With LAK on r2SCAN geometries, we obtain for a Zn atom (neighbours O at 1.89 and 1.95 Å; nearest metal Ga at 3.13 Å; 1.92 Å from the defect) with the most spin in its sphere at an O vacancy (charge +1; the missing O was bonded to 2 In and 1 Zn; nearest metals Zn at 1.9 Å, In at 2.3 Å, In at 2.5 Å, Ga at 3.1 Å and Ga at 3.8 Å) in a-InGaZnO$_{4}$ at a low density of 5.24 g/cm³ (remark: a learned potential made the glass; this form is never the stable one in HSE06) a s-orbital spin population in the atom's PAW sphere of 0.124 electrons, a spin-up minus spin-down p occupancy of the atom's PAW sphere of 0.066 electrons and a n$_{d}$↑ − n$_{d}$↓ in the atom's PAW sphere of -0.004 electrons. Calculations on the reaction [C6H5S]* + Ru(tmm)(CO)3 → [C6H5S]Ru(tmm)(CO)2* + CO (Ru(tmm)(CO)3 = tricarbonyl(trimethylenemethane)ruthenium) at a full inhibitor layer of benzenethiol (bound by PhSH → C6H5S* + ½ H2; 2.8 per nm²), less one molecule per cell, on clean TiN(100) (1.78 nm² cell, gas at 10 Pa) with transition-state theory on optB88-vdW//r2SCAN+rVV10 (remark: not checked against measurements; an unconfirmed saddle; its electronic state is in doubt; with estimated vibrations) yield a base-10 logarithm of the per-site net rate in s⁻¹ at 150 °C, assuming no competing reactions of -7.5, a base-10 logarithm of the per-site net rate in s⁻¹ at 250 °C, assuming no competing reactions of -6.5 and a base-10 logarithm of the per-site net rate in s⁻¹ at 350 °C, assuming no competing reactions of -5.8. Calculations on (3-aminopropyl)triethoxysilane adsorbed on 4H-SiC(0001), with one OH on each top Si atom (coverage 0.56 per nm², intact) with ωB97M-V//r2SCAN+rVV10 (remark: not checked against measurements; an idealized termination) yield an energy of adsorption, negative when adsorption is favorable of -1.24 eV. With r²SCAN, we obtain for the recoil ejection of SiCl3 from the surface of hydrogen-terminated silicon (100)-(2×1) with singly capped dimer atoms, modified by adding 3.4 × 10¹⁴ cm⁻² of HCl (kick along the outward normal to the group SiCl3 as a whole, which has 1 Si-Si bond to the surface and whose Si lies 1.19 Å below the highest atom, 1.18 nm² cell at 0 K) (remark: on a coarse k-mesh that may miss the band edges) a calculated energy gap of the slab prior to the recoil event of 1.90 eV. Calculations on an Al atom (bonded to C and 2 Cl) of gaseous dichloro(methyl)aluminium (AlMeCl2) (isolated molecule) with HSE06 ΔSCF on r2SCAN+rVV10 geometries (remark: its lab check passed, but lacked some of these elements; its calibration, in a metal, may not carry over) yield an Al 2p3/2 XPS binding energy on the vacuum scale with single-line experimental calibration of 81.54 eV. Calculations on Ru(CH2)Cp(CO)2 adsorbed on Ru(0001) with rev-vdW-DF2 (remark: some starts fell apart, so it may be short-lived) yield a net Bader charge of the adsorbate of -1.16 e, a work function change upon adsorption at one adsorbate per 1.59 nm² of -1.00 eV and a highest unscaled harmonic adsorbate frequency ω$_{max}$ of 3165 cm^-1. With harmonic transition-state theory on rev-vdW-DF2, we obtain for AlH$_{2}$Cl(ads) → AlH$_{2}$(ads) + Cl(ads) on CoAl(110) with mixed Al/Co termination (remark: this method missed its lab check on barriers) a log10 k$_{f}$(200 °C) in s⁻¹ of 2.4, a log10 k$_{f}$(300 °C) in s⁻¹ of 4.1, a log10 k$_{f}$(400 °C) in s⁻¹ of 5.2, a log10 of the reverse rate constant in s⁻¹ at 300 °C, per site at unit coverages of 9.3 and a log10 of the fraction of gas-phase collisions with the surface that lead to reaction at 300 °C of 0.0. Calculations on the 24 Zn atoms in amorphous indium gallium zinc oxide with an atomic ratio of In:Ga:Zn = 5:1:3 (defect-free, quenched sample 3) with HSE06 on r2SCAN geometries (remark: such values missed their lab check; a learned potential made the glass) yield a mean absolute ⁶⁷Zn quadrupolar coupling constant C_Q over all sites of 19.9 MHz, an average absolute ⁶⁷Zn NQCC (C_Q) across the 20 sites bonded to 4 O atoms of 20.8 MHz and an average absolute ⁶⁷Zn NQCC (C_Q) across the 4 sites bonded to 5 O atoms of 15.4 MHz. Calculations on an O atom (neighbours Ga at 1.89 Å (which has 4 O), Ga at 1.95 Å (3 O), In at 2.24 Å (6 O), In at 2.32 Å (6 O); 3.28 Å from the defect) at an O vacancy holding one H (charge 0; as H on metal; the missing O was bonded to 2 Ga and 1 Zn; nearest metals Ga at 1.7 Å, Zn at 1.9 Å, Ga at 1.9 Å, Ga at 2.9 Å and Zn at 3.5 Å) in amorphous In-Ga-Zn oxide (In:Ga:Zn = 1:3:2) with LAK on r2SCAN geometries (remark: not checked against measurements; a learned potential made the glass; this form is never the stable one in HSE06) yield a ¹⁷O a$_{iso}$ of -72.7 MHz, a smallest-magnitude principal component of the oxygen-17 hyperfine interaction of -61.2 MHz, an intermediate-magnitude principal value of the ¹⁷O hyperfine tensor of -61.4 MHz and a principal ¹⁷O hyperfine coupling constant of largest magnitude of -95.5 MHz. Calculations on gaseous W(CO)(NH3)⁻ (quartet, anion of: ammine(carbonyl)tungsten) with ωB97X-D3(BJ) yield a zero-point vibrational energy of 1.181 eV, a minimum harmonic frequency ω$_{min}$ of 62 cm^-1 and a harmonic wavenumber of the highest-frequency mode of 3499 cm^-1. Calculations on a complex of one oxygen vacancy and 2 additional hydrogen atoms near the boundary between an amorphous Al$_{2}$O$_{3}$ film and bixbyite-phase In$_{2}$O$_{3}$(001) (0.1 Å into the amorphous Al2O3 from interface 1) with HISS (remark: one site in one model; a metastable level in HSE06; the same calculation in HSE06 missed its lab check) yield an ε(+1/0) relative to the valence band maximum of bixbyite In$_{2}$O$_{3}$ of 1.60 eV. With PBEsol on rescaled r2SCAN geometries, we obtain for a free-standing 3.05 nm thick (001) film of TiAl (P4/mmm) (indices of the four-atom cell, 15 atomic layers, both faces Al-terminated) an electronic density of states at the Fermi energy, N(E$_{F}$) of 0.910 states/(eV atom). With r2SCAN+rVV10, we obtain for a regular Si-O bond near the interface of SiO2 on the polar faces of GaN (1.3 Å into the amorphous SiO2 from interface 1, the Ga face, (0001), of GaN against SiO2, total charge 0, reaction: Si-O + H2O → Si-OH + H-O) (remark: one path at one site in one model; an end point may not be fully relaxed; the products have a lower arrangement; not checked against measurements) a relative energy of the final state (zero: separated neutral site and H$_{2}$O gas molecule) of -1.46 eV. With r2SCAN + Boltzmann transport with a constant mean free path, we obtain for RhSe2 (Pnma) (r2SCAN structure, axes b < c < a) (remark: this method missed its lab check; it has a gap, or nearly one, in some functional, so may be no metal; the bands' parts of the mean Hall coefficient nearly cancel, so unequal scattering could change even its sign) a low-field Hall coefficient R$_{0}$ for H ∥ a at T = 295 K of -5.76 ×10⁻¹⁰ m³/C, an ordinary R$_{H}$ (B ∥ b, B → 0, 295 K) of -66.0 ×10⁻¹⁰ m³/C, an ordinary Hall resistivity per unit field ρ$_{H}$/B at 295 K for weak B along c (negative for electron-like conduction) of -14.5 ×10⁻¹⁰ m³/C and an ordinary ⟨R$_{H}$⟩ (295 K, B → 0, orientation average) of -28.8 ×10⁻¹⁰ m³/C. Calculations on an O atom (bonded to 3 In and 1 Ga; 3.12 Å from the defect) at an O vacancy (charge 0; the missing O was bonded to 1 In and 2 Ga; nearest metals Ga at 1.6 Å, In at 1.7 Å, Ga at 2.4 Å, Zn at 2.6 Å and In at 3.4 Å) in amorphous indium gallium zinc oxide with an atomic ratio of In:Ga:Zn = 3:1:1 with HSE06 on r2SCAN geometries (remark: such values missed their lab check; a learned potential made the glass) yield a ¹⁷O NMR quadrupolar coupling parameter C_Q of 3.70 MHz. With harmonic transition-state theory on rev-vdW-DF2, we obtain for the H-transfer step from adsorbed CH$_{3}$N(C)CH$_{3}$ to the Co(0001) surface, CH$_{3}$N(C)CH$_{3}$* → CH$_{3}$N(C)CH$_{2}$* + H* (remark: this method missed its lab check on barriers) a log10 k$_{f}$(200 °C) in s⁻¹ of 0.6, a log10 k$_{f}$(300 °C) in s⁻¹ of 2.6, a log10 k$_{f}$(400 °C) in s⁻¹ of 4.0 and a log10 of the reverse rate constant in s⁻¹ at 300 °C, per site at unit coverages of 7.0.